First-principles data

Ru(Me-amd)2(CO)2 adsorbed on Ru(0001) precovered with 5.7 NH per nm² (1.59 nm² cell, Me-amd: N,N'-dimethylacetamidinate) was studied in rev-vdW-DF2, where its net Bader charge on the adsorbate equals -1.07 e, its work function change on adsorption equals -0.33 eV and its highest harmonic wavenumber of the adsorbate equals 3086 cm-1.
Within rev-vdW-DF2, CHCCHCHCHCCH on Rh(100) is found to have a net Bader charge on the adsorbate of -0.72 e, a work function change on adsorption (one adsorbate per 1.16 nm²) of -0.75 eV and a highest harmonic wavenumber of the adsorbate of 3031 cm-1.